Simulation summary

DFT (r2SCAN) run on Sc6Co2Ge (Immm) finished: electrons per atom (filled shells, Sc 3d) = 1.9, band centre from the Fermi level (filled shells, Sc 3d) = -1.51 eV, electrons per atom (filled shells, Co 3d) = 8.0, band centre from the Fermi level (filled shells, Co 3d) = -1.78 eV, electrons per atom (filled shells, Ge 4s) = 1.5, band centre from the Fermi level (filled shells, Ge 4s) = -8.81 eV
r2SCAN+rVV10 run on monoclinic Tl2BiPuS4 (P2/m, monoclinic) finished: electrons per atom (filled shells, Pu 6d) = 2.0, electrons per atom (filled shells, Pu 5f) = 5.3, band centre from the valence band top (filled shells, Pu 5f) = -0.51 eV, electrons per atom (filled shells, S 3p) = 4.6, band centre from the valence band top (filled shells, S 3p) = -2.84 eV
DFT (r2SCAN) run on hexagonal Zr4AuZnC2 (P-6m2, hexagonal) finished: electrons per atom (filled shells, Zr 4d) = 3.0, band centre from the Fermi level (filled shells, Zr 4d) = -2.40 eV, electrons per atom (filled shells, Au 5d) = 9.6, band centre from the Fermi level (filled shells, Au 5d) = -4.86 eV, electrons per atom (filled shells, Zn 3d) = 9.9, band centre from the Fermi level (filled shells, Zn 3d) = -6.78 eV
r2SCAN+rVV10 run on Rb2PdMoS4 (Fddd) finished: electrons per atom (filled shells, Rb 4p) = 6.0, band centre from the valence band top (filled shells, Rb 4p) = -11.31 eV, electrons per atom (filled shells, Pd 4d) = 9.1, band centre from the valence band top (filled shells, Pd 4d) = -2.70 eV, electrons per atom (filled shells, Mo 4d) = 5.0, electrons per atom (filled shells, S 3p) = 4.6
DFT (r2SCAN) run on tetragonal BaPd4In4 (I4/m, tetragonal) finished: electrons per atom (filled shells, Ba 5p) = 6.0, band centre from the Fermi level (filled shells, Ba 5p) = -14.23 eV, electrons per atom (filled shells, Pd 4d) = 9.4, band centre from the Fermi level (filled shells, Pd 4d) = -2.81 eV, electrons per atom (filled shells, In 5s) = 1.1, band centre from the Fermi level (filled shells, In 5s) = -5.64 eV
r2SCAN+rVV10 run on monoclinic Ba2PdBi2 (C2/m, monoclinic) finished: electrons per atom (filled shells, Ba 5p) = 6.0, band centre from the Fermi level (filled shells, Ba 5p) = -14.06 eV, electrons per atom (filled shells, Pd 4d) = 9.5, band centre from the Fermi level (filled shells, Pd 4d) = -2.58 eV, electrons per atom (filled shells, Bi 6s) = 1.8, band centre from the Fermi level (filled shells, Bi 6s) = -10.74 eV
r2SCAN+rVV10 run on monoclinic NaTl2SbBr6 (P21/c, monoclinic) finished: electrons per atom (filled shells, Tl 6s) = 2.0, band centre from the valence band top (filled shells, Tl 6s) = -3.46 eV, electrons per atom (filled shells, Tl 6p) = 0.8, electrons per atom (filled shells, Sb 5s) = 2.0, band centre from the valence band top (filled shells, Sb 5s) = -7.43 eV, electrons per atom (filled shells, Sb 5p) = 2.1
r2SCAN+U run on cubic MnF2 (Pa-3, cubic) finished: electrons per atom (filled shells, Mn 3d) = 5.1, band centre from the valence band top (filled shells, Mn 3d) = -1.96 eV, electrons per atom (filled shells, F 2p) = 5.8, band centre from the valence band top (filled shells, F 2p) = -4.60 eV
r2SCAN+U run on monoclinic Ba2CuZnFe2F14 (C2/c, monoclinic) finished: electrons per atom (filled shells, Fe 3d) = 5.5, band centre from the valence band top (filled shells, Fe 3d) = -5.54 eV, electrons per atom (filled shells, F 2p) = 5.7, band centre from the valence band top (filled shells, F 2p) = -2.67 eV
DFT (r2SCAN) run on ScPd9Ga2 (P4/mmm) finished: electrons per atom (filled shells, Ga 4p) = 1.9, band centre from the Fermi level (filled shells, Ga 4p) = -3.83 eV
r2SCAN+rVV10 run on triclinic C18H12CuKN2O2 (P-1, triclinic) finished: electrons per atom (filled shells, K 3p) = 6.0, band centre from the valence band top (filled shells, K 3p) = -13.60 eV, electrons per atom (filled shells, Cu 3d) = 9.6, band centre from the valence band top (filled shells, Cu 3d) = -0.89 eV, electrons per atom (filled shells, C 2p) = 2.6, band centre from the valence band top (filled shells, C 2p) = -5.81 eV
DFT (r2SCAN) run on trigonal CsTlSiF6 (P312, trigonal) finished: electrons per atom (filled shells, Si 3p) = 0.6, band centre from the valence band top (filled shells, Si 3p) = -4.74 eV, electrons per atom (filled shells, F 2p) = 5.7, band centre from the valence band top (filled shells, F 2p) = -2.77 eV
DFT (r2SCAN) run on Zr3Zn3C (Fd-3m) finished: electrons per atom (filled shells, Zr 4d) = 3.2, band centre from the Fermi level (filled shells, Zr 4d) = -2.15 eV, electrons per atom (filled shells, Zn 3d) = 9.9, band centre from the Fermi level (filled shells, Zn 3d) = -7.32 eV, electrons per atom (filled shells, C 2p) = 3.3, band centre from the Fermi level (filled shells, C 2p) = -3.24 eV
r2SCAN+rVV10 run on cubic ordered Cs0.25Na0.75PbBr3 (Im-3, cubic) finished: electrons per atom (filled shells, Cs 5p) = 6.0, band centre from the valence band top (filled shells, Cs 5p) = -7.72 eV, electrons per atom (filled shells, Pb 6s) = 2.0, band centre from the valence band top (filled shells, Pb 6s) = -6.93 eV, electrons per atom (filled shells, Pb 6p) = 1.4, electrons per atom (filled shells, Br 4p) = 5.5
DFT (r2SCAN) run on tetragonal HgGaAlS4 (I-4, tetragonal) finished: electrons per atom (filled shells, S 3p) = 4.7, band centre from the valence band top (filled shells, S 3p) = -2.02 eV
DFT (r2SCAN) run on tetragonal Ba2Ir3AgSn4 (P-4m2, tetragonal) finished: electrons per atom (filled shells, Sn 5s) = 1.5, band centre from the Fermi level (filled shells, Sn 5s) = -7.64 eV, electrons per atom (filled shells, Sn 5p) = 2.9, band centre from the Fermi level (filled shells, Sn 5p) = -3.02 eV